First-principles data

Task: estimate the GGA-PBEsol result for Ag2AsPN4 in I-4.
Answer: polycrystalline shear wave velocity 3.016 km s⁻¹ and θD from the mean sound velocity 443.7 K

Task: estimate the r²SCAN+SOC result for Ti2MoSn in Ama2, #40.
Answer: N(E) within ~0.2 eV of EF 1.246 states/eV per atom